First-principles data

Calculations on glassy Se42.1Ge39S18.9 with a learned potential yield a mass density (ρ) of 3.980 g/cc, a number density of atoms of 35.45 atoms/nm³ and a mean coordination number of 2.764. With r2SCAN meta-GGA, we obtain for glassy SiO2-La2O3-Y2O3 (molar ratio 73.4:17.7:8.9) (remark: a learned potential made the glass) a per-atom formation energy of -3.288 eV/atom. With r²SCAN with HSE06's shift, we obtain for glassy TiO2-Al2O3-ZrO2 (molar ratio 52.8:22.7:24.5) (remark: a learned potential made the glass) a computed Tauc gap of 4.29 eV and a n(633 nm) of 2.128. Calculations on glassy HfO2-Y2O3 (molar ratio 75:25) with r2SCAN meta-GGA (remark: a learned potential made the glass) yield an ε_s of 20.5.